Simulation summary

With GGA-PBE, we obtain for the (110) surface of PbGe [F-43m] (13.6 Å film) a vacuum work function of 4.3 eV.